CsHgTlCl6 in P312
functional: GGA-PBEsol
frequency of the lowest Γ-point optical mode (negative values denote imaginary frequencies): 31.27 cm⁻¹

alpha-Ti3Au in Pm-3m
functional: vdW-DF-cx
frequency of the lowest Γ-point optical mode (negative values denote imaginary frequencies): 148.4 cm⁻¹

TiTe2, free-standing 2D crystal
functional: DFT-LDA
frequency of the lowest Γ-point optical mode (negative values denote imaginary frequencies): 97.13 cm⁻¹

ScPd6Te in P4/mmm
functional: HSE
frequency of the lowest Γ-point optical mode (negative values denote imaginary frequencies): 61.56 cm⁻¹